Computed values

At the HSE06@PBE level, Ca₄PdO₆ (space group R3̄c, no. 167) (-1.2% biaxial strain in the (0001) plane) shows a calculated smallest direct gap of 3.575 eV.

At the DFT-HSE06 level, MgZnTe₂ (space group P3m1, no. 156) shows a calculated smallest direct gap of 2.152 eV.

At the PET-OMat-S (machine-learned potential) level, BaSc₂SnO₆ (space group R32, no. 155) (at 4 GPa) shows a volume of 13.5 Å³ per atom.

According to revTPSS, PtNi₆Al (space group P4/mmm, no. 123) (remark: doubtful: it includes the strain energy of another functional's geometry) has a formation energy of -0.23 eV per atom.

At the DFT-PBEsol level, Sn3Zn2CdS3Se3 (space group P31m) (remark: doubtful) shows a hole mass (harmonic mean over directions) of 0.554 m_e.

According to RPBE, FePtPd₆ (space group P4/mmm, no. 123) (on the lattice of FePtNi6) has a net magnetic moment of 0.52 μB per atom.

At the DFT-PBE level, Ce2Cl3Br3 (space group Pm) (-2.4% uniaxial strain along [010]) shows a net magnetic moment of 0.25 μB per atom.

According to DFT-PBE, Er₂Mn₁₇Fe₄ (space group I4/mmm, no. 139) has a volume of 13.1 Å³ per atom.

According to DFT-PBEsol, a freestanding sheet of Bi₂SSeTe (+1.5% biaxial strain in its plane) has a lowest optical phonon at the zone centre (negative if imaginary) of 42.13 cm⁻¹.

According to SevenNet-l3i5 (machine-learned potential), Mg2Ti3O8 (space group P63mc) (+1.5% uniaxial strain along [0001]) has a volume of 11.3 Å³ per atom.

According to PBE+D3(BJ), FeZnAsCl (space group Cm, no. 8) (-1.2% biaxial strain in the (001) plane) has a calculated band gap of 0.00 eV.

At the GFN1-xTB (tight binding) level, PbSi₅C₆ (space group P3m1, no. 156) shows a mean electron effective mass of 0.73 electron masses.

At the vdW-DF2 level, LaYCo₆Sn₄ (space group P6/mmm, no. 191) shows a formation energy of 0.13 eV per atom.

At the PET-OMat-S (machine-learned potential) level, TiWCo₃Al₃ (space group P4̄m2, no. 115) shows a volume of 13.3 Å³ per atom.

According to PET-MAD-S 1.6 (machine-learned potential), YSc₄GaN₆ (space group Cmmm, no. 65) has a volume of 11.7 Å³ per atom.

At the PBE0@PBE level, Rb₂SrPbBr₆ (space group P2₁/c, no. 14) (-2.4% uniaxial strain along [100]) shows a calculated smallest direct gap of 4.015 eV.